DFT results

At the HSE level, AgNiCl4 (P2/m, no. 10) shows a theoretical VBM–CBM gap of 0.93 eV.
At the HSE level, Sr2YMnO5 (Cmc2_1, no. 36) shows a theoretical VBM–CBM gap of 3.20 eV.
According to HSE, Mg2SeBr2 (R-3m) has a theoretical VBM–CBM gap of 4.02 eV.
At the HSE level, BaRuF6 (P-1) shows a theoretical VBM–CBM gap of 2.41 eV.